First-principles data

| formula | symmetry | case | theory | remark | result |
|---|---|---|---|---|---|
| cubic boron nitride | F4̄3m | interstitial hydrogen at a coherent (111) twin boundary, a rotation twin, charge +1 | r2SCAN meta-GGA | - | Bader charge of H (on the lowest site in the fault) 0.22 e; distance from H to its nearest atom (on the lowest site in the fault) 0.996 Å; Bader charge of H (far from the fault) 0.25 e; distance from H to its nearest atom (far from the fault) 1 Å |
| 4H-carborundum | - | P replacing Si neighboring H at an interstitial site, on the hexagonal site of Si, net spin 1 μB at charge +1 and 0 μB at charge 0, in a metastable form at charge 0 | r2SCAN meta-GGA | one charge is never the lowest (negative U); such barriers missed their lab check, and real ones can be far lower | classical capture barrier from the configuration-coordinate curves (electron capture at charge +1) 0.78 eV; Marcus capture barrier (electron capture at charge +1) 0.47 eV; classical capture barrier from the configuration-coordinate curves (hole capture at charge 0) 0.16 eV; Marcus capture barrier (hole capture at charge 0) 0.14 eV |
| low-density a-InGaZnO₄ (ρ = 4.75 g/cm³) | - | O atom (bonded to 2 Ga and 1 Zn at 1.83 to 1.99 Å) (the higher in coupling of 2 such), defect-free, quenched sample 4 | LAK on r²SCAN geometries | such values missed their lab check; a learned potential made the glass | quadrupole coupling C_Q of ¹⁷O 4.69 MHz |
| cubic nickel monoaluminide | Pm3̄m | freestanding (100) thin film (t = 0.72 nm), 5 atomic layers, both faces Al-terminated, with 6.1 N atoms/nm² adsorbed in an ordered layer on the top face, 300 K, current along [010], by projection on atomic spheres | r2SCAN meta-GGA | - | share of the ballistic conductance (on the adsorbed N) 4.7 %; share of the ballistic conductance (layer 1 from the top, Al) 2.8 %; share of the ballistic conductance (layer 2 from the top, Ni) 39.3 %; share of the ballistic conductance (layer 3 from the top, Al) 3.7 %; share of the ballistic conductance (layer 4 from the top, Ni) 43.5 %; share of the ballistic conductance (layer 5 from the top, Al) 6.0 % |
| paired Al_Hf and V_O at the 180° DW on (100) in o-HfO₂ (Pca2_1) | - | with the tetragonal pattern kept and the polar layers in register, charge +1, defect at (0, 0, 0) and (0.25, -0.25, -0.25) of the non-polar parent's cell, 3-fold O site, one defect per 51 Å² of wall | r²SCAN on r²SCAN+rVV10 geometries | not checked against measurements; uncorrected for its images' field, which can attract the wall | size of its energy difference between the two domains 0.507 eV |
| polar orthorhombic (Pca21) ZrO2 with Gd on 12.5% of the cation sites and compensating vacancies on 3.12% of the O sites | - | stress-free, one quasi-random Zr28Gd4O62 cell, single domain, axis 1 the long one and 3 along the polarization as counted from fluorite | r²SCAN+rVV10 | not checked against measurements; a more distorted form of the stress-free polar phase is lower | piezoelectric constant d33 -2.4 pm/V; piezoelectric constant d31 1.8 pm/V; piezoelectric constant d32 -3.1 pm/V; piezoelectric constant d15 0.6 pm/V; piezoelectric constant d24 12.1 pm/V; piezoelectric constant d33,f of a clamped film (along c) -2.98 pm/V |
| H/Si(111) (1 ML, on-top sites) | - | ordered monolayer of the alkene C4H8 (Si-H* + R-CH=CH2 → Si-CH2CH2R*, R = ethyl), 3.13 molecules per nm², 2 per cell | BEEF-vdW on rev-vdW-DF2 geometries | this kind of calculation missed its lab check; such changes were mostly too negative | change in work function on coating (the step in the vacuum level, with no band bending) -0.62 eV |
| amorphous Al2O3 with 7.2 OH per nm² | - | reaction [C6H6N]* + Mo(cht)(CO)3 → [C6H6N]Mo(cht)(CO)2* + CO (Mo(cht)(CO)3 = tricarbonyl(cycloheptatriene)molybdenum) at a full inhibitor layer of aniline (bound by aniline + OH* → C6H6N* + H2O; 4.5 per nm²), less one molecule per cell,, 1.11 nm² cell | HSE06-D3(BJ)//r²SCAN+rVV10 | not checked against measurements; a spectator ligand has slipped on or left its metal; from a constrained structure, not a true saddle; one patch of a glass that a learned potential made; the slab has a lower form | transition-state energy (relative to the separated reactants) 1.62 eV; activation barrier (from the adsorbed state) 2.37 eV |